formula; symmetry; case; functional; remark; result
Fe_Ti–V_O at the 180° (110) DW in t-PbTiO3; -; with the a and b lattice parameters set to those of SrTiO3, net charge +1, defect at (0.5, 0.5, 0.5) and (0.5, 0.5, 0) in non-polar parent-cell coordinates, 91 Å² wall area per defect; r2SCAN+rVV10; "not checked against measurements; the wall slides freely from some places; uncorrected for its images' field, which can attract the wall"; defect–wall interaction energy, with attraction counted as positive 0.182 eV
wurtzite-type Al0.67Sc0.33N(0001) capacitor with Ti-terminated TiN(111) electrodes at zero bias; -; 8 cation planes thick, ordered alloy with zigzag chains of the rarer cation, rock-salt TiN strained to fit the film, abrupt single-domain model, with Hf in place of all the outermost cations at its top interface, polarized away from the top interface; PBEsol with a finer k-mesh on r2SCAN+rVV10 geometries; "the same calculation in HSE06 missed its lab check; the electrode is strained by up to 5.6%"; "electron injection barrier at the electrode from which the polarization points away 0.57 eV; electron Schottky barrier height with polarization pointing toward the interface 1.55 eV; hole SBH at the interface on the tail side of the polarization vector 2.37 eV; Schottky barrier for holes Φ_Bp (P toward the contact) 1.39 eV"
wurtzite AlN; P63mc; Li on Al's site, charge -1, spin 1/2, about C3v symmetry, nucleus: N with 3 Al at 1.82 to 1.85 Å and 1 Li at 1.95 Å, 3.34 Å from the atom with the most spin, mean of 3 alike; PBEsol on HSE06 geometries; -; "isotropic ¹⁴N hfcc 2.58 MHz; ¹⁴N anisotropic hyperfine constant b (A∥ = a + 2b) 3.13 MHz; net spin within the atom's Voronoi cell 0.064 electrons"
CaO(100) at zero adsorbate coverage; -; reaction CaCl2(NH3)* + 2 H* (on O) → Ca vacancy holding 2 H + CaCl2(NH3)(g) at a top Ca atom (originally bonded to 5 O), 1.37 nm² surface cell; rev-vdW-DF2//r2SCAN+rVV10; "not checked against measurements; a state may be metastable"; E_des(etch product) 3.29 eV
Si on Ga's site with added H near the interface of pseudomorphic Al0.25Ga0.75N on GaN(0001); -; 4.2 Å into the Al0.25Ga0.75N from interface 1, the Ga face, (0001), of GaN against Al0.25Ga0.75N; DFT-HSE06; "one site in one model; not checked against measurements"; binding energy (positive if bound) relative to interstitial H 5.0 Å into the Al0.25Ga0.75N (Fermi level at the CBM of GaN) 0.64 eV
Ta2C (tantalum hemicarbide); P-3m1, trigonal; vacancy-mediated migration of magnesium, substitutional on the Ta site, paired with V_Ta; PBEsol on r2SCAN geometries; "not checked against measurements; activation energies built on it missed their lab check"; "activation energy for migration within the (001) plane 3.77 eV; upper limit on the migration energy for diffusion in all three dimensions 6.31 eV; E_saddle,max (solute hops) − E_min (solute–vacancy pair) 2.70 eV"
Ga-doped layered hexagonal Zn0.67Mg0.33O with charge-compensating cation vacancies (Ga on 4.17%, vacancies on 2.08% of cation sites), layers held flat; -; cell and ions relaxed to zero stress, single Zn29Mg16Ga2O48 SQS cell; r2SCAN+rVV10; -; "Bader charge of Zn (average) 1.30 e; Bader charge of Mg (average) 1.74 e; Bader charge of Ga (average) 1.94 e; Bader charge of O (average) -1.45 e"
InMe3 adsorbed on Pt(111), with a quarter layer of O in fcc hollows (2×2); -; intact molecule, surface coverage 0.94 nm^-2; r2SCAN+rVV10; "not checked against measurements; at best metastable, as a reacted form is lower in r2SCAN+rVV10"; electronic adsorption energy ΔE_ads, exothermic negative -1.14 eV
Mo(110), with half a layer of O in threefold hollows (2×1); -; "band of the rock of NH2 bonded to Mo and N (mixed with the twist of NH2 bonded to Mo and N; bend of NH bonded to two Mo and N; one mode per cell) at the reacting site after the step N2H4 → NHNH2* + H* (N2H4 dissociates at a bond to H), 1.1 nm² cell"; rev-vdW-DF2; "not checked against measurements; the product may have lower forms"; per-cell infrared absorption intensity for light polarized normal to the surface 0.0 km/mol
IrSi (iridium monosilicide); Pnma, orthorhombic; vacancy-mediated migration of ruthenium, at an Ir lattice site with a paired Ir vacancy, cell axes ordered b < a < c; optB86b-vdW on r2SCAN geometries; not checked against measurements; solute–vacancy binding enthalpy at 0 K (positive when the pair is bound) 0.04 eV
alpha-alumina; R-3c, rhombohedral; substitutional hafnium on the aluminum site complexed with substitutional hafnium on the aluminum site, charge 0, spin 1, about Ci symmetry, nucleus: O with 2 Al at 1.77 to 1.86 Å and 2 Hf at 2.07 to 2.11 Å, 2.07 Å from the atom with the most spin, mean of 2 alike; DFT-HSE06; the ground state is unsure; "¹⁷O HFC principal value A_ii (lowest in magnitude) -0.84 MHz; principal component of A(¹⁷O) with the second-largest magnitude 1.12 MHz; oxygen-17 hyperfine interaction tensor eigenvalue farthest from zero 6.84 MHz; core correction A_1c to the ¹⁷O Fermi-contact hyperfine coupling 1.49 MHz"
Ta2AlC; P63/mmc, hexagonal; iron interstitial migration; PBEsol on r2SCAN geometries; not checked against measurements; "activation energy for migration within the (001) plane 0.43 eV; upper limit on the migration energy for diffusion in all three dimensions 5.67 eV; solution energy at the highest saddle point, relative to bulk Fe 1.97 eV"
amorphous multicomponent oxide with In, Ga and Zn cations in a mole ratio of 2:2:1; -; O atom (neighbours Ga at 1.94 Å (which has 5 O), In at 2.05 Å (4 O), In at 2.17 Å (6 O), In at 2.34 Å (6 O)), defect-free quenched configuration #7, spectral broadening 1 eV, measured ZnO peak used as the energy calibration standard; r2SCAN with half a core hole; "such values missed their lab check; a learned potential made the glass"; "onset energy of the oxygen K-edge NEXAFS spectrum at the 0.25 Mb level 531.69 eV; centre of gravity of the oxygen K-edge X-ray absorption spectrum over 528–548 eV 538.70 eV; E_peak (O K-edge XAS, peak 1 of 2) 534.1 eV; absorption peak position E_peak at the O K edge (peak 2 of 2) 539.2 eV"
one Cd atom on freestanding single-layer graphene hosting a DV(555-777) defect; -; adsorption site, 70-atom periodic sheet; r2SCAN+rVV10; -; work function on the side with the atom 4.85 eV
F_O in a-In2O3; -; -; DFT-HSE06; "a learned potential made the glass; not checked against measurements; the sites that gave a value needn't be typical; some of the neutral vacancies are shallow in r2SCAN, and may ionise in a larger cell"; standard deviation over sites of the Fermi level, counted upwards from the conduction band minimum, at which the ion takes two electrons and parts into a neutral O vacancy and a distant ion (charge +1) 0.23 eV
single B atom inserted into amorphous Ti37Al27C36; -; in one cell, at the highest saddle of the easiest endless path, with nearby atoms Al 2.01, Al 2.03, Al 2.20, Al 2.29, Ti 2.29 Å away, without zero-point energy; RPBE on rescaled r2SCAN geometries; "not checked against measurements; for H in metallic glasses such barriers are mostly above the measured ones; a learned potential made the glass"; permeation activation energy of boron per atom, relative to α-rhombohedral B 1.59 eV
amorphous multicomponent oxide with In, Ga and Zn cations in a mole ratio of 3:2:1; -; "Ga atom (bonded to 5 O; to 4 O without the defect; 2.61 Å from the defect) at interstitial H (charge +1; as a hydroxyl; nearest metals Ga at 2.5 Å, In at 2.6 Å, Ga at 2.6 Å, In at 2.7 Å and In at 2.8 Å)"; DFT-r2SCAN; "such values missed their lab check; a learned potential made the glass; the sign means little, as η is near 1"; "⁷¹Ga quadrupolar coupling constant C_Q 7.0 MHz; η_Q 1"
3C-SiC; F-43m; Ga on Si's site, 3C polytype, charge 0, spin 1/2, about C3v symmetry, nucleus: C with 3 Si at 1.86 Å and 1 Ga at 2.11 Å, with the most spin; r2SCAN on HSE06 geometries; -; net spin within the atom's Voronoi cell 0.235 electrons
loss of one H atom from adsorbed Ni(CH2CHCH2)2 to the surface, forming Ni(CH2CHCH2)(CH2CHCH)* and H*, on Al-terminated NiAl(100); -; -; r2SCAN+rVV10//rev-vdW-DF2; this method puts whole depositions too far uphill; energy of reaction with all species adsorbed separately -0.78 eV
In-Ga-O in the amorphous phase (In:Ga at. ratio 1:1); -; "In atom (bonded to 6 O; 3.00 Å from the defect) at an O vacancy holding one H (charge -1; as H on metal; the missing O was bonded to 1 In and 2 Ga; nearest metals Ga at 1.6 Å, Ga at 1.6 Å, In at 2.3 Å, In at 3.4 Å and Ga at 3.6 Å)"; HSE06 on r2SCAN geometries; "such values missed their lab check, which had only other elements; a learned potential made the glass; metals trap two of the electrons, and in HSE06 such forms are almost never as stable as charge +1"; ¹¹⁵In quadrupolar coupling constant C_Q -248 MHz
the gas-phase ligand exchange Cu(dmap)2 + Zn(C2H5)2 → Cu(C2H5)(dmap) + Zn(C2H5)(dmap); -; dmap: 1-dimethylamino-2-propoxide; transition-state theory with Eckart tunneling on PW6B95-D3(BJ)//ωB97X-D3(BJ); "not checked against measurements; overstated, as the saddle lies below the reactants"; "log₁₀ of the rate coefficient in cm³ molecule⁻¹ s⁻¹ at 100 °C in the high-pressure limit -15.1; log₁₀ of the rate coefficient in cm³ molecule⁻¹ s⁻¹ at 200 °C in the high-pressure limit -14.5; log₁₀ of the rate coefficient in cm³ molecule⁻¹ s⁻¹ at 300 °C in the high-pressure limit -14.8; log₁₀ of the rate coefficient in cm³ molecule⁻¹ s⁻¹ at 400 °C in the high-pressure limit -15.0"
In-Ga-O in the amorphous phase (In:Ga at. ratio 1:5); -; "13 O atoms (those within 4 Å of the defect) at an O vacancy holding one H (charge -1; as H on metal; the missing O was bonded to 3 Ga; nearest metals Ga at 1.8 Å, Ga at 1.8 Å, Ga at 2.6 Å, Ga at 3.4 Å and Ga at 3.5 Å)"; DFT-r2SCAN; "not checked against measurements; a learned potential made the glass; metals trap two of the electrons, and in HSE06 such forms are almost never as stable as charge +1; includes a lasting rearrangement of the glass; without the cell's charged background, about 0.2 eV higher per unit of positive charge"; mean initial-state O 1s core-level shift (CLS) in binding energy vs. the same atoms without the defect -0.05 eV
bare (010) face of beta-Ga2O3; -; "surface O atom (bonded to 2 Ga, and to B of the adsorbate; 0.2 Å above the adsorbate-free surface's top heavy atom) beside reacted BCl3 (split into BCl2 (on Ga and O) and Cl (on Ga)), areal coverage of 0.73 per square nanometer"; r2SCAN on r2SCAN+rVV10 geometries; "the surface is metastable, as it has a lower form; other products may be lower"; "initial-state Bader charge of O (no core hole) -1.42 e; Q_Bader of O (final state, incl. core-hole charge) -0.87 e"
C_i near SiO2 on polar-face 4H-SiC (model 3); -; a-SiO2 on 4H-SiC(0001), Si face, interface 1, 1.3 Å into the SiO2, neighbours 1 O, 1 Si at q = +2, 1 O, 2 Si at q = -2; DFT-HSE06; one site in one model; "net spin moment, q = +1 1 μ_B; minimum bond length at the C atom (C–O bond), charge state +1 1.164 Å; IAO charge on the carbon atom (q = +1) 0.01 e; largest local magnetic moment by Hirshfeld analysis, on O, charge state +1 0.35 μ_B"